Simulation summary

r2SCAN+rVV10 run on ordered Hf0.5Ti1.5N [Amm2, No. 38] finished: DOS within ~0.2 eV of EF = 0.440 states/eV per atom
PET-OMat-S (machine-learned potential) run on intermetallic CaGa3Al4 [P4/mmm, No. 123] finished: V/N = 20.2 Å³ per atom
rVV10 run on HfTeSe [C2/m, No. 12], ε_biax = -0.75% in the (100) plane (remark: without LO-TO splitting) finished: highest phonon wavenumber at q = 0 (without LO–TO splitting) = 196 cm^-1
HSE06 run on Ag2HgGeS2Te2 [Fmm2] finished: V/N = 27.9 Å³ per atom
r²SCAN run on intermetallic Sc3Cu2Zn [P4/mmm, No. 123], uniaxial [110] strain of +1%, laterally clamped finished: theoretical band gap Eg = 0.00 eV
r2SCANh run on Ag2Zn2In2Se3S3 [P1, No. 1] finished: theoretical band gap Eg = 1.26 eV
DSH+SOC run on thortveitite-type Sc2Ge2O7 [C2/m], +0.75% biaxial strain in the (100) plane finished: theoretical band gap Eg = 7.90 eV
r²SCAN run on Cs2HgGeS4 [C2, No. 5], in the unit cell of Cs2HgSnS4 finished: lowest optical phonon frequency at Γ (imaginary shown as negative) = 36.82 cm^-1, average high-frequency dielectric constant = 4.374, direction-averaged n(0) = 2.091